Calculated properties

Crystal, Symmetry, Case, Method, Remark, Result
AlH3(N(CH3)3) adsorbed on Al-terminated θ-CuAl2(001) precovered with 1.1 dmap per nm², -, "1.83 nm² cell, dmap: 1-dimethylamino-2-propoxide", r2SCAN+rVV10//rev-vdW-DF2, the same calculation in rev-vdW-DF2 missed its lab check on clean surfaces; the surface itself rearranges, adsorption energy (negative values indicate binding) -1.78 eV
wurtzite-structure GaN containing 8.33 at.% lithium and 8.33 at.% niobium relative to total cations, -, "stress-free, one quasi-random Ga40Li4Nb4N48 cell, lowest unconstrained path found for polarization reversal in 48 formula units", LDA, not checked against measurements, polarization switching barrier 86.5 meV per formula unit
aqueous cleavage of the Ga-O bond of Ga(OH)2(H2O)-OSi(OH)3 (a cluster model of a silicate of Ga) by acid hydrolysis with H3O⁺, -, "3 further explicit waters, etchant at 1 mol/L, hydrolysis", LC-ωPBE-D3(BJ)/SMD//B3LYP-D4, "this method missed its lab check; includes the metal's uptake of water; the metal may hold too few waters; forms with a further bridge, which can be much lower, were left out", ΔG of the reactant complex vs. separated reactants (25 °C) -6.1 kJ mol⁻¹; ΔG(separated reactants → TS) at 25 °C for Ga–O rupture 27.2 kJ mol⁻¹; ΔGPC relative to isolated reactants (T = 25 °C) 13.3 kJ mol⁻¹
the reaction Ta(CH3)I4* → TaI4* + CH3* on Al-terminated Al3Ta(110), -, -, rev-vdW-DF2, -, "Ta–C distance in the transition state, breaking bond 3.29 Å; imaginary frequency of the transition state (magnitude, rigid slab) 43 cm^-1; net QTAIM charge on the adsorbate in the transition state -2.07 e; ZPVE correction to the forward barrier height -0.02 eV"
amorphous SiO2 with 4.1 OH groups/nm², -, "C atom (in a molecule with no bond to the surface; bonded to 3 H and C) of intact adsorbed BuNH2, coverage 0.69 per nm²", r2SCAN ΔSCF on r2SCAN+rVV10 geometries, "not checked against measurements; one small patch, and a learned potential made the glass; the surface is metastable, as it has a lower form", core-level C 1s binding-energy shift (relative to C bonded to 3 H and C in gaseous BuNH2) -1.07 eV; initial-state part of the C 1s shift (relative to C bonded to 3 H and C in gaseous BuNH2) -0.17 eV; final-state (screening) part of the C 1s shift (relative to C bonded to 3 H and C in gaseous BuNH2) -0.90 eV
the third intermediate in the aqueous cleavage of the Si-N bond of Si(NHSiH3)(NH2)2-NH2 (a cluster model of silicon nitride) by HF with H3O⁺, -, "3 further explicit waters, etchant at 1 mol/L, its parts already together, associative path; at this point: adduct", ωB97M-V/SMD//B3LYP-D4, -, Si(central)–N(leaving) Wiberg index 0.55; central Si atomic charge (IAO) 1.76 e; IAO partial charge of the leaving nitrogen atom -0.81 e; Wiberg bond index of the newly formed Si–O bond 0.79
gaseous SnH2(SMe), -, name: dihydrido(methanethiolato)tin, ωB97M-V//ωB97X-D3(BJ), not checked against measurements, adiabatic EA 2.25 eV
clean (110) surface of NiAl, -, "surface Ni atom (bonded to 6 Al and 4 Ni, and to O of the adsorbate; 0.1 Å below the adsorbate-free surface's top heavy atom) beside reacted acetic acid (split into C2H3O (on Al and Ni) and OH (on Al and Ni)), coverage 1.08 per nm²", r2SCAN+rVV10, other products may be lower, shortest Ni–Al bond 2.40 Å; max. Ni-Al bond distance 2.62 Å; shortest Ni-Ni bond distance 2.77 Å; maximum bond distance r_max(Ni–Ni) 3.01 Å; Ni(surface)-O(adsorbate) bond distance 2.07 Å
beta-gallium oxide, C2/m, "native O interstitial (O_i), in its lowest form at each charge", DD-r2SCAN, the supercell may bias an open shell's anisotropy; not checked against measurements, "lowest principal value of the force dipole tensor at defect charge q = +1, Fermi level at the top of the valence band (positive when it dilates the crystal) 8.1 eV; middle of the three eigenvalues of the elastic dipole P, charge state q = +1, Fermi level pinned at the VBM, P > 0 for expansion 10.9 eV; highest principal component of the elastic dipole tensor, P_max (charge state +1, Fermi level at the valence band maximum, positive for expansion of the host) 15.6 eV"
gallium-doped tetragonal Hf0.75Zr0.25O2 (space group P42/nmc) with Ga on 6.25% of its cation sites and compensating vacancies on 1.56% of its O sites, -, "stress-free, one quasi-random Hf23Zr7Ga2O63 cell", r2SCAN+rVV10, "not checked against measurements; the tetragonal cell is distorted, and is tetragonal only on average", shortest edge length of the pseudo-cubic unit cell 5.054 Å; bpc (apc ≤ bpc ≤ cpc) 5.065 Å; longest cell edge in the pseudocubic setting 5.169 Å
ordered Hf0.5Zr0.5O2, Pc, "H–Y complex (H_i–Y_Zr), polar orthorhombic phase, Hf and Zr in alternate (001) planes, charge -2, C1 symmetry, local vibrational mode: the 3rd highest of 3", PBEsol at r2SCAN's lattice, -, harmonic wavenumber for a supercell of 96 lattice sites with single-k-point sampling 1048 cm^-1
bare Al(111), -, "C atom (in CH3; bonded to 3 H, and to Al of the surface) of reacted InMe3 (split into C2H6In (on Al) and CH3 (on Al)), coverage 0.91 per nm²", r2SCAN on r2SCAN+rVV10 geometries, other products may be lower, ground-state partial charge on C from Bader analysis -0.66 e; atoms-in-molecules (AIM) charge on C with the core vacancy present and its charge counted -1.37 e; gain in QTAIM electron population of the adsorbate due to the core hole (exaggerates the charge transfer) 0.50
reactant complex of the gas-phase reaction Mo(cyclo[CH2CHCHCHCHCHCH])(CO)2 + SiH3NHSiH3 → MoH(cyclo[CH2CHCHCHCHCHCH])(N(SiH3)2)(CO)2, -, singlet; second reactant: a molecular model of an imide bridge; surface modeled: silicon nitride, PBE0-D3(BJ)//ωB97X-D3(BJ), not checked against measurements, enthalpy at 298 K with respect to the infinitely separated reactants -114.2 kJ mol⁻¹
SiCl3N(CH3)2(a) → SiCl2N(CH3)2(a) + Cl(a) on the Si-terminated (10-12) face of TaSi2, -, -, harmonic transition-state theory on rev-vdW-DF2, this method missed its lab check on barriers, "log10(k1/s⁻¹), forward step, T = 200 °C 5.6; log10(k1/s⁻¹), forward step, T = 300 °C 6.7; log10(k1/s⁻¹), forward step, T = 400 °C 7.4; 300 °C reverse rate constant per site at unit coverages, log10(k/s⁻¹) -4.6; log10 of the reactive uptake coefficient per gas-surface collision at T = 300 °C -5.1"
C2H5* on Al/Ir-terminated IrAl(110), -, -, optB88-vdW//rev-vdW-DF2, the same calculation in rev-vdW-DF2 missed its lab check, energy of formation from CH4(g) and H2(g) 1.02 eV
fluorinated α-phase Al2O3(0001) with 10.2 F per square nanometre, -, "reaction Al* + pyridine(g) → Al(py)* (py = pyridine) at a top Al atom (originally bonded to 3 F and 3 O), in a rebuilt form of the surface, 1.37 nm² cell", ωB97M-V//r2SCAN+rVV10, "not checked against measurements; a state may be metastable; the starting site has a lower form; the surface has many rebuilt forms, and lower ones may exist", reaction energy for uptake of the ligand -2.47 eV
AlSb (aluminum antimonide), -, As-on-Al substitution (As_Al), HSE06, -, full width at half maximum of the emission band at room temperature for electron capture at charge +1 0.20 eV
interstitial hydrogen in amorphous indium gallium zinc oxide (In:Ga:Zn = 1:1:4), -, "charge +1, as a hydroxyl whose O is bonded to Zn at 1.98 Å, In at 2.06 Å, with the next O 1.71 Å from H", r2SCAN, a learned potential made the glass; this method's wavenumbers just missed their lab check, harmonic O–H stretch wavenumber 3267 cm^-1; O-H bond length 0.985 Å; Bader charge on H 0.60 e
third transition state in the aqueous cleavage of the Hf-O bond of Hf(OH)3-OHf(OH)3 (a cluster model of HfO2) by F⁻, -, "1 further explicit water, etchant at 1 mol/L, a path on which the metal first binds the new group; at this point: Hf-O breaks", ωB97M-V/SMD//B3LYP-D4, -, Hf(central)–O(leaving) Wiberg index 0.11; central Hf atomic charge (IAO) 1.76 e; IAO partial charge of the leaving oxygen atom -0.85 e
porous organosilicate glass (SiCOH) with a CH3:Si ratio of 2:3 (Si27C18O45H54 model), -, "reaction Si-CH3 + HF → Si-F + CH4 of one molecule with one Si-CH3 bond, at one 1.83 Å bond picked as typical, with the attacked Si bonded to 3 O and 1 C, and the leaving C to 3 H and 1 Si at angles of 110°, 110° and 112° to the bond, with the molecule beside it, before it reacts", r2SCAN+rVV10, the glass is a bond-switching model, "Si(attacked)–C(leaving) distance 1.83 Å; internuclear distance r between the attacked silicon and the fluorine of the attacking molecule 3.61 Å; F–H distance (F from the molecule, H the transferred atom) 0.95 Å; distance between the leaving-group carbon and the transferring hydrogen 2.89 Å"
β-Si3N4(10-10) with 4.5 NH2 and 4.5 NH per nm², -, "reaction N-H* + Hf(NMe2)4 → N-Hf(NMe2)3* + HNMe2 (first ligand exchange), 1.32 nm² cell", rev-vdW-DF2//r2SCAN+rVV10, not checked against measurements, "adsorption energy before reaction (negative if bound) -0.85 eV; net reaction energy including product desorption, from separated reactants to separated products -0.58 eV; ΔE_rxn from the separated reactants to the separated products, at the most favourable site found -0.85 eV; ΔE_rxn from the separated reactants to the adsorbed products, prior to desorption -1.31 eV; E_des of the gaseous product 0.73 eV"
gas-phase dissociative electron attachment e⁻ + PMe2(iPr) → PMe2 + iPr⁻, -, -, ωB97M-V//ωB97X-D3(BJ), not checked against measurements, minimum energy thermochemically required for the reaction at 0 K 3.22 eV
amorphous InGaZnO4 (cooled at 270 K/ps), -, "O atom (bonded to 1 In and 2 Ga at 1.85 to 2.11 Å), defect-free, quenched sample 8", r2SCAN with semicore states, such values missed their lab check; a learned potential made the glass, ¹⁷O quadrupolar coupling constant C_Q 5.31 MHz
"HNMe2 adsorbed on Si(111), with one H on each top Si atom", -, "coverage 0.87 per nm², intact", RPA+rSE@PBEsol//r2SCAN+rVV10, not checked against measurements, E_ads (negative for stable adsorption) -0.28 eV
non-crystalline Na2Si2O5, -, "reaction Na-O + H2O → Na-OH + H-O of one molecule with one Na-O bond, at one 2.48 Å bond picked for a low transition state, with the attacked Na bonded to 4 O, and the leaving O to 1 Si and 3 Na at angles of 96°, 120° and 121° to the bond", r2SCAN+rVV10, a learned potential made the glass; other bonds change too; includes a lasting rearrangement of the glass, zero-point correction ΔE_ZPE for the intact molecule adjacent to the bond before reaction (vs. isolated molecule and pristine glass) 0.10 eV; ZPE correction to the reaction energy (from the gas-phase molecule and pristine glass) 0.09 eV
monoclinic hafnium oxide, -, "W-on-Hf substitution (W_Hf), charge +2, no free-carrier scattering, 1e20 defects/cm³", PBEsol (partly with r2SCAN force constants) + T-matrix and Boltzmann transport, the same calculation in r2SCAN missed its lab check on dopants that give free carriers; the defect's scattering is probably a little low; the change in the bonds probably reaches beyond the atoms calculated; the host's anharmonic force constants fit less well than usual, average inverse relaxation time for phonon-defect scattering at 1.5 THz (force-constant change ΔK only) 0.87 ns⁻¹; average inverse relaxation time for phonon-defect scattering at 2 THz (force-constant change ΔK only) 3.4 ns⁻¹; average inverse relaxation time for phonon-defect scattering at 3 THz (force-constant change ΔK only) 21 ns⁻¹; average inverse relaxation time for phonon-defect scattering at 4 THz (force-constant change ΔK only) 36 ns⁻¹; average inverse relaxation time for phonon-defect scattering at 6 THz (force-constant change ΔK only) 51 ns⁻¹; average inverse relaxation time for phonon-defect scattering at 8 THz (force-constant change ΔK only) 73 ns⁻¹
hexagonal boron nitride, -, Ni-on-B substitution (Ni_B), r2SCAN+rVV10 with HSE06 band edges, this method missed its lab check, upper limit of the stable charge-state range 1 e
Si2ON2 (disilicon dinitride oxide), Cmc2_1, "interstitial Mg atom (Mg_i), with the pure elements as reservoirs", r2SCAN with HSE06 band edges, a lower state may be missing; an unsure finite-size correction; not checked against measurements, formation energy ΔEf with the Fermi level at the center of the bandgap 1.14 eV; equilibrium charge state for a mid-gap Fermi level 2 e
ZnF2(110), -, "reaction Zn(acac)2* → Zn vacancy + Zn(acac)2(g) at a top Zn atom (originally bonded to 5 F), 1.65 nm² cell", RPBE//r2SCAN+rVV10, not checked against measurements; a state may be metastable; crowded by its periodic images, energy change on desorption of the etch product -1.00 eV
gaseous Al(tBu)Cl2⁺, -, "doublet, cation of: (tert-butyl)dichloroaluminium", ωB97X-D3(BJ), -, central atom–ligand distance d(Al–C) 2.140 Å; central atom–ligand distance d(Al–Cl) 2.036 Å; smallest ∠(C–Al–Cl) 113 °; maximum C–Al–Cl valence angle 114 °; Cl-Al-Cl bond angle 133 °
splitting of surface-bound SiH2N(C(CH3)(NCH3))(CH3) into surface-bound SiHN(C(CH3)(NCH3))(CH3) and one hydrogen adatom on the NiSi(111) face terminated by both nickel and silicon, -, -, RPBE//rev-vdW-DF2, "the barrier may be too low, as DFT didn't follow the whole path", activation barrier relative to the adsorbed reactant 0.50 eV
PHF⁻ + H dissociation channel of electron attachment to an isolated PH2F molecule, -, -, B2GP-PLYP-D3(BJ)//ωB97X-D3(BJ), not checked against measurements, minimum energy thermochemically required for the reaction at 0 K 2.30 eV